1. AuGeTe4 (C2/m): r2SCAN+rVV10 interband ε$_{2}$ at 0.5 eV 117, interband ε$_{2}$ at 0.75 eV 78, interband ε$_{2}$ at 1 eV 64, interband ε$_{2}$ at 1.25 eV 49, interband ε$_{2}$ at 1.5 eV 33, interband ε$_{2}$ at 2 eV 14
2. tetragonal Cu$_{2}$MgGeTe$_{4}$ (I$\bar{4}$2m): r2SCAN+rVV10 shifted to the HSE06 gap n(E ⊥ c) at 589 nm 2.85, index of refraction along c at a wavelength of 589 nm 2.90